Ba6NiZnSn (Immm) by r²SCAN → largest atomic moment 0.30 μB, magnetisation 0.02 T, size of the spin polarisation at Fermi level 3 %